Calculated properties

1. a-In-Zn-O (cation ratio In:Zn = 1:2), O atom (bonded to 3 In and 1 Zn at 1.97 to 2.40 Å), undefected host, quenched structure no. 1: r2SCAN meta-GGA (remark: such values missed their lab check; a learned potential made the glass) quadrupole coupling C_Q of ¹⁷O 2.83 MHz, field-gradient asymmetry η 0.49
2. amorphous InGaZnO4 (cooled at 270 K/ps), Ga atom (bonded to 4 O; 3.74 Å from the defect) at interstitial H (charge -1; as H on metal; nearest metals Zn at 1.6 Å, Zn at 1.8 Å, In at 2.7 Å, Zn at 3.2 Å and Zn at 3.6 Å): r2SCAN meta-GGA (remark: such values missed their lab check; a learned potential made the glass; the structure isn't a minimum in HSE06; usually not the lowest form at this charge) quadrupole coupling C_Q of ⁷¹Ga 20.4 MHz, field-gradient asymmetry η 0.32
3. gaseous As(vinyl)2, name: divinylarsenic: binary-encounter-Bethe (BEB) theory on Hartree-Fock orbitals with an ωB97M-V threshold (remark: not checked against measurements) electron-impact ionization rate coefficient (Maxwellian electrons, kT = 2 eV) 7.3e-16 m³/s, electron-impact ionization rate coefficient (Maxwellian electrons, kT = 3 eV) 4.4e-15 m³/s, electron-impact ionization rate coefficient (Maxwellian electrons, kT = 5 eV) 2.3e-14 m³/s, electron-impact ionization rate coefficient (Maxwellian electrons, kT = 10 eV) 1e-13 m³/s
4. gas-phase reaction Hf(CH3)2Cp2 + Si(OH)2(OSiH3)2 → Hf(OSi(OH)(OSiH3)2)(CH3)Cp2 + CH4, second reactant: a molecular model of a geminal silanol; surface modeled: silica: r2SCAN-D4//ωB97X-D3(BJ) (remark: not checked against measurements) activation enthalpy at 298 K (from separated reactants, singlet path) -4.9 kJ/mol
5. perovskite SrHfO3, (001) film at +2% biaxial strain, space group Pnma, pseudocubic axes a ≤ b, single domain at 0 K and fixed strain: r2SCAN+rVV10 with PBEsol's Born charges and ε∞ (remark: not checked against measurements) mean static permittivity 34.2, static permittivity normal to the film 25.7, static permittivity along a 38.4, static permittivity along b 38.4, static permittivity along c 25.7
6. 2H-stacked WSe₂ (P63/mmc) in which tantalum substitutes for 4.17% of the tungsten atoms (impurity density 6.7×10²⁰ cm⁻³), layered bulk crystal, periodic neutral dopants, pristine r2SCAN+rVV10 cell, no SOC: HSE06 on r2SCAN+rVV10 geometries (remark: this method missed its lab check) optical effective mass (undoped host with as many holes in rigid bands) 0.778 m_e, unscreened plasma energy (undoped host with as many holes in rigid bands) 1.09 eV
7. reaction of [Ni(H₂O)₆]²⁺ with NO₃⁻ in water to give [Ni(NO₃)(H₂O)₅]⁺ and H₂O, ligand, in any protonation state: nitrate: ωB97M-V/C-PCM//B3LYP-D4 with no outer waters (remark: the same calculation in ωB97M-V/SMD missed its lab check) log10 of the binding constant at 25 °C 5.4
8. pair of neutral Cl and Tc atoms in vacuum, pair energy minus the sum of the isolated-atom energies, lowest state found: scalar-relativistic LDA (remark: not checked against measurements) interaction energy (1.2 Å apart) 40.30 eV, interaction energy (1.3 Å apart) 24.19 eV, interaction energy (1.4 Å apart) 13.95 eV, interaction energy (1.5 Å apart) 7.164 eV, interaction energy (1.6 Å apart) 2.379 eV, interaction energy (1.8 Å apart) -2.641 eV